DFT results

1. BC2As (No. 25), under biaxial strain of +2% in the (100) plane, other dimensions fixed: r2SCAN density of electronic states g(E) within roughly 0.2 eV on either side of the Fermi level 0.015 states/eV per atom
2. NaLaRu2O6 (No. 121), under biaxial strain of +1.6% in the (001) plane, other dimensions fixed: PBE (remark: doubtful) density of electronic states g(E) within roughly 0.2 eV on either side of the Fermi level 0.431 states/eV per atom, spin polarisation in the vicinity of the Fermi level -57.62 %
3. ordered Ni3Ge0.5Si0.5 (No. 123), biaxially strained by +1% in the (001) plane: PBEsol (remark: doubtful: the average over energy may be far from the value at the Fermi level itself, and can even change the other way) density of electronic states g(E) within roughly 0.2 eV on either side of the Fermi level 0.464 states/eV per atom
4. CuInO2 (No. 156), external pressure of 4 GPa: r2SCAN density of electronic states g(E) within roughly 0.2 eV on either side of the Fermi level 0.405 states/eV per atom, average Fermi velocity 1.951 10⁵ m/s
5. CdGa (Pnma): PBEsol density of electronic states g(E) within roughly 0.2 eV on either side of the Fermi level 0.353 states/eV per atom
6. CoNi3SiGe3 (Pm), +6.75% shear strain between [100] and [010]: PBEsol density of electronic states g(E) within roughly 0.2 eV on either side of the Fermi level 0.302 states/eV per atom, total energy per atom referenced to zero strain 23.59 meV/atom, shearing stress (τ) 8.784 GPa
7. In3NSb2 (No. 156): PBE density of electronic states g(E) within roughly 0.2 eV on either side of the Fermi level 0.237 states/eV per atom
8. TiCrC2 (No. 166), biaxially strained by -0.8% in the (0001) plane: PBEsol density of electronic states g(E) within roughly 0.2 eV on either side of the Fermi level 0.448 states/eV per atom, average Fermi velocity 2.982 10⁵ m/s, total energy per atom referenced to zero strain 2.277 meV/atom, ⟨σ∥⟩ (tension positive) -5.249 GPa
9. Ni2ZnTi (No. 225): LDA density of electronic states g(E) within roughly 0.2 eV on either side of the Fermi level 0.754 states/eV per atom, average Fermi velocity 3.486 10⁵ m/s, Voigt–Reuss–Hill shear modulus 57.61 GPa, VRH-averaged elastic modulus E 157.5 GPa, C11 227.2 GPa, C12 182.4 GPa
10. Si3CGe2 (No. 156): LDA (remark: doubtful) density of electronic states g(E) within roughly 0.2 eV on either side of the Fermi level 0.138 states/eV per atom
11. PdCd7 (No. 25): PBE density of electronic states g(E) within roughly 0.2 eV on either side of the Fermi level 0.281 states/eV per atom
12. BaSrRuO4 (I4mm), -4.5% biaxial strain in the (001) plane, other dimensions held: LAK density of electronic states g(E) within roughly 0.2 eV on either side of the Fermi level 0.387 states/eV per atom